Crystal & Case & Method & Remark & Result \\
\hline
amorphous InGaZnO$_{4}$ (a-InGaZnO$_{4}$) & O atom (bonded to 1 In and 2 Ga; 3.59 Å from the defect) at interstitial H (charge -1; as a hydroxyl; nearest metals Ga at 2.4 Å, Zn at 2.6 Å, In at 2.8 Å, Ga at 3.1 Å and Zn at 3.3 Å) & LAK on r²SCAN geometries & such values missed their lab check; a learned potential made the glass; metals trap two of the electrons, and in HSE06 such forms are almost never as stable as charge +1; includes a lasting rearrangement of the glass & quadrupole coupling C_Q of ¹⁷O 4.35 MHz \\
otherwise H-covered Si(001)-2×1 & reaction C2H5* → H* + C2H4(g) (β-hydride elimination; the group's β H atom goes to the Si atom that bore the alkyl) at the two atoms of one dimer (Si-C2H5 and Si-H), 2.36 nm² cell & transition-state theory on rev-vdW-DF2//r²SCAN+rVV10 & not checked against measurements & log10 of the rate constant of crossing the barrier in s⁻¹ (400 °C) -10.7; log10 of the rate constant of crossing the barrier in s⁻¹ (600 °C) -5.1; log10 of the rate constant of crossing the barrier in s⁻¹ (800 °C) -1.7; log10 of the rate constant of crossing the barrier in s⁻¹ (1000 °C) 0.8 \\
gas-phase dissociative ionization e⁻ + GaCl2(OMe) → GaCl2 + OCH3⁺ (rearranged) + 2 e⁻ & - & r²SCAN-D4//ωB97X-D3(BJ) & not checked against measurements & thermochemical threshold energy at 0 K 10.84 eV \\
non-crystalline Hf$_{2}$Si$_{2}$O$_{5}$N$_{2}$ & reaction Si-N + H2O → Si-OH + H-N of one molecule with one Si-N bond, at one 1.69 Å bond picked as typical, with the attacked Si bonded to 3 O and 1 N, and the leaving N to 2 Si and 1 Hf at angles of 121° and 139° to the bond & transition-state theory on r²SCAN+rVV10 & not checked against measurements; a learned potential made the glass; other bonds change too; includes the molecule's move from another atom, where it may react more easily; the attacked bond doesn't fully break; no tunnelling or back reaction & log10 of the prefactor in s⁻¹ (including the zero-point term, 25 °C) 15.2; log10 of the prefactor in s⁻¹ (including the zero-point term, 400 °C) 14.1; log10 of the prefactor in s⁻¹ (including the zero-point term, 900 °C) 13.8 \\
surface decomposition of SiBr$_{3}$I* to SiBr$_{2}$I* + Br* on the Si termination of TiSi$_{2}$(111) in the C54 phase & - & rev-vdW-DF2 & this method missed its lab check & activation barrier from the adsorbed reactant 0.32 eV; energy of the transition state relative to the gas-phase reactant -0.23 eV \\
near-interface Ge dangling bond with three Ge back-bonds at GeO$_{2}$/Ge(001) in model 2 & 0.2 Å into the Ge from interface 2, total charge 0, reaction: Ge• + H2 → Ge-H + H & HISS & one path at one site in one model; the released atom ends up bonded, not free; not checked against measurements & forward barrier 1.37 eV; reverse barrier 1.38 eV; reaction energy (final less initial state) -0.01 eV \\
(11-20)-oriented 180° domain wall in Al$_{0.083}$Ga$_{0.917}$N with the wurtzite structure & armchair 180° wall, one random site decoration, 240 sites & LDA on r²SCAN+rVV10 geometries & not checked against measurements & wall energy 384 mJ/m²; mean barrier for the wall to move one step, held flat 323 mJ/m² \\
Ru(0001) with a quarter monolayer of atomic oxygen adsorbed at hcp hollows in a (2×2) arrangement & C atom (in C2H5Zn; bonded to 3 H and C) of the adsorbed product of the step ZnEt2 → ZnEt* + Et*, areal coverage of 0.99 per square nanometer & PBEsol ΔSCF on r²SCAN+rVV10 geometries & not checked against measurements; the product may have lower forms; the hole is probably overscreened in this small cell & core-level C 1s binding-energy shift (relative to C bonded to 3 H and C in gaseous ZnEt2, after adding the adsorbate-free surface's work function) -0.84 eV \\
gas-phase dissociation BF3(NHMe2) → BF2(NHMe2) + F & - & ωB97M-V//ωB97X-D3(BJ) & not checked against measurements & bond dissociation energy at 0 K 7.45 eV \\
pristine Mo(110) & surface Mo atom (bonded to 10 Mo, and to O of the adsorbate; level with the adsorbate-free surface's top heavy atom; one of 3 alike) beside intact adsorbed CF3COOH, areal coverage of 0.89 per square nanometer & r²SCAN+rVV10 & - & shortest bond length Mo-Mo 2.67 Å; longest bond length Mo-Mo 3.28 Å; bond length Mo-O (to the adsorbate) 2.15 Å \\
hydroxylated α-Al$_{2}$O$_{3}$(0001) slab bearing 15.3 bridging OH per square nanometer of surface & band of the O-H stretch of OH bonded to two Al (the higher in wavenumber of 2 such; 2 modes per cell) at the reacting site before the step O-H* + Hf(OMe)4 → O-Hf(OMe)3* + MeOH, 1.4 nm² supercell & r²SCAN+rVV10 & - & mean length of the stretching bonds 0.957 Å; Cartesian force constant between the bond's two atoms (along the bond) 51.1 eV/Å² \\
HfO$_{2}$ (polar orthorhombic Pca2₁) doped with Co on 3.12% of the cation sublattice and charge-balanced by vacancies on 1.56% of O sites & zero stress, one Hf$_{31}$CoO$_{63}$ SQS supercell, coherent switching, oxygen moving across the cation planes, Pbcm pathway & r2SCAN & the same calculation in r2SCAN+rVV10 missed its lab check; real films switch at far lower fields & intrinsic coercive field from the path's steepest slope (forward) 17.9 MV/cm; intrinsic coercive field from the path's steepest slope (backward) 17.9 MV/cm \\
a-SiOₓ (x = 1.5, Si$_{44}$O$_{66}$ model) & reaction Si-Si + H2O → Si-OH + H-Si of one molecule with one Si-Si bond, at one representative 2.33 Å bond, attacked Si coordinated to 3 O and 1 Si, leaving Si coordinated to 1 O and 3 Si at 104°, 108° and 114° to that bond & PBE0-D3(BJ) on r²SCAN+rVV10 geometries & barely checked against measurements; the glass is a bond-switching model; other bonds change too; probably about 0.2 eV too low, to judge by coupled cluster on molecules; the highest of 2 saddles & transition-state energy (relative to the free gas and the empty glass) 2.22 eV; activation barrier (from the molecule's lowest state beside the bond) 2.57 eV \\
the gas-phase ion-pair formation e⁻ + RuF4 → RuF3⁺ + F⁻ + e⁻ & - & B2GP-PLYP-D3(BJ)//ωB97X-D3(BJ) & not checked against measurements; a ground state's spin is unsure & thermochemical threshold energy at 0 K 10.68 eV \\
fourth transition state in the aqueous cleavage of the Si-N bond of Si(NH2)2F-NHSiH3 (a cluster model of silicon nitride) by NH2O⁻ & 3 further explicit waters, etchant at 1 mol/L, associative path; at this point: H transfer & B3LYP-D4/C-PCM & - & Si-N distance (bond to the leaving group) 1.935 Å; magnitude of the imaginary frequency 1030 cm-1 \\
ferroelectric o-phase (Pca21) Hf$_{0.5}$Zr$_{0.5}$O$_{2}$ (111) layer between two grounded Ru (0001) contacts & 6 cation planes thick, ordered alloy, hcp Ru strained to fit the film, abrupt single-domain model, polarization counted from cubic fluorite, with 1/4 O removed for each outermost cation at its top interface, at the top electrode & RPBE on r²SCAN+rVV10 geometries & the same calculation in r2SCAN+rVV10 missed its lab check; includes any change in the interface's bonding & change in the electron barrier on polarization switching (pointing away from the electrode minus toward it) -0.19 eV \\
the gas-phase ligand exchange SiF4 + Al(CH3)3 → SiF3CH3 + Al(CH3)2F & - & ωB97M-V//ωB97X-D3(BJ) & not checked against measurements & reaction enthalpy at 298 K -73.2 kJ/mol; Gibbs energy of reaction at 100 °C and 1 bar -80.4 kJ/mol; Gibbs energy of reaction at 200 °C and 1 bar -82.6 kJ/mol; Gibbs energy of reaction at 300 °C and 1 bar -84.9 kJ/mol; Gibbs energy of reaction at 400 °C and 1 bar -87.2 kJ/mol \\
first intermediate in the aqueous cleavage of the Si-Si bond of SiH2(OH)-Si(SiH3)2GeH3 (a cluster model of SiGe) by HF & 3 further explicit waters, etchant at 1 mol/L, associative path; at this point: adduct & ωB97M-V/SMD//B3LYP-D4 & - & Si-Si Wiberg bond order (bond to the leaving group) 0.89; intrinsic atomic orbital charge on the central Si 1.01 e; intrinsic atomic orbital charge on the leaving Si -0.19 e; Si-F Wiberg bond order (new bond) 0.36 \\
cubic diamond (C) & N interstitial ($\mathrm{N_{i}}$), in the most stable geometry along its diffusion pathway & PBEsol & the same calculation in r2SCAN missed its lab check & relaxation volume (charge 0) 9.7 Å³ \\
interstitial Sb atom in porous organosilicate glass (SiCOH) with two methyls per three Si atoms & q = +2 e, Fermi level in mid-gap, arithmetic mean over the global-minimum sites of the cells & DD-PBE0 on r²SCAN geometries & not checked against measurements; the glass is a bond-switching model & solution energy (against a free Sb atom) 1.93 eV \\
layered Ruddlesden-Popper perovskite Sr$_{2}$TiO$_{4}$ & film orientation: (001), biaxial strain: 0%, SG: I4/mmm & PBEsol & not checked against measurements & strain energy relative to the stress-free cell 0.0 meV per formula unit; mean in-plane stress (positive if tensile) 0.0 GPa \\
a-HfO$_{2}$ slab with 6.7 surface OH per nm² & reaction PhSH → SPh* + H* (by S-H scission; PhSH = benzenethiol), 1.19 nm² surface unit cell & rev-vdW-DF2//r²SCAN+rVV10 & r2SCAN+rVV10 missed its lab check on barriers; one patch of a glass that a learned potential made & activation barrier (from the adsorbed state) 0.11 eV; transition-state energy (relative to the separated reactants) -0.79 eV \\
pristine Rh(111) & surface Rh atom (bonded to 9 Rh, and to Co of the adsorbate; level with the adsorbate-free surface's top heavy atom) beside reacted Co(CO)3(NO) (split into C2CoNO3 (on Rh) and CO (on Rh)), areal coverage of 1.01 per square nanometer & PBEsol ΔSCF on r²SCAN+rVV10 geometries & its lab check passed, but had no case like this; other products may be lower & core-level Rh 3d5/2 binding energy (from the Fermi level, calibrated to one measured line) 306.85 eV; core-level Rh 3d5/2 binding-energy shift (relative to the substrate's own line) -0.37 eV \\
Hf(OiPr)4 adsorbed on TiN(111), with a full layer of O in the places of the next N, and H on one O in three & non-dissociative adsorption, θ = 0.62 nm⁻² & r²SCAN+rVV10 & an idealized termination & shortest bond from adsorbate Hf to surface O 2.20 Å; shortest hydrogen bond (O-H···O, from the surface's H to the acceptor) 1.39 Å; largest change in Hf-O bond length on adsorption 0.110 Å; largest change in C-O bond length on adsorption 0.035 Å \\